DFT results

When barium pyroborate [No. 71] is calculated with r2SCAN meta-GGA, the field gradient Vzz (Ba) is 16.6 ×10²¹ V/m², the field gradient's asymmetry (Ba) is 0.32, the quadrupole coupling size (Ba) is 94.8 MHz, the highest NQR line (Ba) is 48.2 MHz, the field gradient Vzz (B) is 2.51 ×10²¹ V/m² and the field gradient's asymmetry (B) is 0.46. When NaRaScSi2O7 [No. 11] is calculated with r2SCAN meta-GGA, the electron effective mass is 0.50 electron masses. When NaCuCrTe3 [No. 11] is calculated with r²SCAN+rVV10, the electrons per atom (filled shells, Cu 3d) is 9.8, the band centre from the Fermi level (filled shells, Cu 3d) is -2.66 eV, the electrons per atom (filled shells, Cr 3d) is 4.9, the band centre from the Fermi level (filled shells, Cr 3d) is -2.04 eV, the electrons per atom (filled shells, Te 5s) is 1.8 and the band centre from the Fermi level (filled shells, Te 5s) is -11.11 eV. When Ba4RhO2 [No. 63] is calculated with r²SCAN+rVV10, the plasma frequency is 2.14 eV, the rms Fermi velocity is 3.33 ×10⁵ m/s, the resistivity times mean free path is 37.6 ×10⁻¹⁶ Ω m², the lowest plasma frequency is 0.95 eV, the highest plasma frequency is 2.91 eV and the resistivity times mean free path along best axis is 20.0 ×10⁻¹⁶ Ω m². When cobalt metagermanate [No. 148] is calculated with r²SCAN+U, the mean Bader basin volume (Co) is 9.2 Å³, the mean Bader basin volume (Ge) is 6.2 Å³ and the mean Bader basin volume (O) is 11.3 Å³. We ran r²SCAN+rVV10 shifted to the HSE06 gap on NaRuCl5 [No. 15] and found that its computed onset above band gap is 0.04 eV, its onset of direct absorption at 10 per μm is 1.69 eV, its direct absorption at 589 nm is 3.7 per μm and its efficiency of an ideal solar cell 0.5 μm thick by direct absorption is 29.0 %. When ScZr2Ni2 [No. 12] is calculated with r2SCAN meta-GGA, the plasma frequency is 2.45 eV, the rms Fermi velocity is 2.45 ×10⁵ m/s, the resistivity times mean free path is 21.5 ×10⁻¹⁶ Ω m², the lowest plasma frequency is 1.88 eV, the highest plasma frequency is 3.25 eV and the resistivity times mean free path along best axis is 12.7 ×10⁻¹⁶ Ω m². We ran r²SCAN+rVV10 on U3Bi4 [No. 220] and found that its largest spin moment within a sphere is 2.57 μB, its mean spin splitting in the top 1 eV of filled states is 0.023 eV, its mean spin splitting in the bottom 1 eV of empty states is 0.038 eV, its largest spin polarisation of a current is 22 % and its best other order less best altermagnet is 1.2 meV per magnetic atom. As measured, it has an ordered moment of 1.96 μB (Th3P4 type, for U, U1-4 sites, net moment along [001]). We ran r2SCAN meta-GGA on Hf2ZrPd [No. 123] and found that its quadrupole coupling size (Zr) is 19.3 MHz, its highest NQR line (Zr) is 5.78 MHz, its field gradient Vzz (Pd) is -4.90 ×10²¹ V/m², its field gradient's asymmetry (Pd) is 0.00, its quadrupole coupling size (Pd) is 78.3 MHz and its highest NQR line (Pd) is 23.5 MHz. When FeSnIrO6 [No. 163] is calculated with HSE06 hybrid DFT, the computed band gap is 0.85 eV. We ran r2SCAN meta-GGA on Co3B [Cmcm] and found that its elastic constant (C11) is 311 GPa, its elastic constant (C12) is 194 GPa, its elastic constant (C13) is 172 GPa, its elastic constant (C22) is 380 GPa, its elastic constant (C23) is 202 GPa and its elastic constant (C33) is 385 GPa. We ran r2SCAN meta-GGA on half-Heusler LuPdBi [No. 216] and found that its formation energy is -0.96 eV per atom. When ThOs2Ge2 [I4/mmm] is calculated with HSE06 hybrid DFT, the computed band gap is 0.00 eV. When MnNiAs6 [No. 12] is calculated with r2SCAN meta-GGA, the volume is 18.6 Å³ per atom. We ran r2SCAN meta-GGA on Ta4GaC2As [No. 187] and found that its electrons per atom (filled shells, C 2p) is 3.3, its band centre from the Fermi level (filled shells, C 2p) is -5.36 eV, its electrons per atom (filled shells, As 4s) is 1.5, its band centre from the Fermi level (filled shells, As 4s) is -12.43 eV, its electrons per atom (filled shells, As 4p) is 3.6 and its band centre from the Fermi level (filled shells, As 4p) is -4.56 eV. We ran r2SCAN meta-GGA on ScNi2Cu4 [No. 139] and found that its resistivity times mean free path along worst axis is 20.3 ×10⁻¹⁶ Ω m².